crystal, space group, method, result
monoclinic Ga₂Au₂Pd₃, No. 12, r²SCAN, second-order elastic constant C44 35.7 GPa; second-order elastic constant C55 20.7 GPa; second-order elastic constant C66 64.7 GPa; second-order elastic constant C15 7.4 GPa; second-order elastic constant C25 21.1 GPa; second-order elastic constant C35 20.0 GPa
MnInVF6, C2, r2SCAN+U, second-order elastic constant C46 -3.6 GPa
tetragonal AlPd₄Mg₅, No. 123, r²SCAN, second-order elastic constant C11 109 GPa; second-order elastic constant C12 94.8 GPa; second-order elastic constant C13 74.9 GPa; second-order elastic constant C33 108 GPa; second-order elastic constant C44 63.4 GPa; second-order elastic constant C66 61.3 GPa
rhombohedral MnFe₂Sb₂P₆O₂₄, No. 148, r2SCAN+U, second-order elastic constant C11 130 GPa; second-order elastic constant C12 6.9 GPa; second-order elastic constant C13 65.9 GPa; second-order elastic constant C33 157 GPa; second-order elastic constant C44 51.3 GPa; second-order elastic constant C14 -8.6 GPa
Mn2TaGa, P4/mmm, r²SCAN, second-order elastic constant C11 236 GPa; second-order elastic constant C12 49.6 GPa; second-order elastic constant C13 117 GPa; second-order elastic constant C33 177 GPa; second-order elastic constant C44 111 GPa; second-order elastic constant C66 55.5 GPa
tetragonal Bi₄Ag₃YBa₂, No. 115, r2SCAN+rVV10, second-order elastic constant C11 64.2 GPa; second-order elastic constant C12 30.4 GPa; second-order elastic constant C13 40.0 GPa; second-order elastic constant C33 71.1 GPa; second-order elastic constant C44 19.2 GPa; second-order elastic constant C66 17.2 GPa
BaLaF6, P-1, r²SCAN, second-order elastic constant C44 17.0 GPa; second-order elastic constant C55 13.9 GPa; second-order elastic constant C66 31.8 GPa; second-order elastic constant C14 0.5 GPa; second-order elastic constant C15 3.1 GPa; second-order elastic constant C16 8.4 GPa
Y2Cu5Al5, Pmmm, r²SCAN, second-order elastic constant C11 233 GPa; second-order elastic constant C12 56.3 GPa; second-order elastic constant C13 68.4 GPa; second-order elastic constant C22 204 GPa; second-order elastic constant C23 62.7 GPa; second-order elastic constant C33 194 GPa
β'-Mo₉O₂₆, -, r2SCAN+U, second-order elastic constant C46 2.0 GPa
tetragonal AlGaAu₂Ca, No. 129, r²SCAN, second-order elastic constant C11 123 GPa; second-order elastic constant C12 54.1 GPa; second-order elastic constant C13 78.3 GPa; second-order elastic constant C33 137 GPa; second-order elastic constant C44 30.2 GPa; second-order elastic constant C66 23.0 GPa
monoclinic ordered SnTe₀.₂₅Se₀.₇₅, No. 6, r2SCAN+rVV10, second-order elastic constant C11 34.6 GPa; second-order elastic constant C12 30.1 GPa; second-order elastic constant C13 15.3 GPa; second-order elastic constant C22 72.8 GPa; second-order elastic constant C23 11.0 GPa; second-order elastic constant C33 54.6 GPa
monoclinic YP₅O₁₄ (yttrium pentaphosphate), No. 15, r²SCAN, second-order elastic constant C46 6.4 GPa